1. Mn₂P₂As₃Br₂Cl (Cm, monoclinic): DFT (PBE) (remark: doubtful: it includes the strain energy of another functional's geometry) energy of mixing from Mn2P2As3Cl3 and Mn2P2As3Br3 in the P31m structure -0.405 meV/atom
2. Mn₂P₂As₃BrCl₂ (Cm, monoclinic): vdW-DF-cx (remark: doubtful: it includes the strain energy of another functional's geometry) energy of mixing from Mn2P2As3Cl3 and Mn2P2As3Br3 in the P31m structure 1.226 meV/atom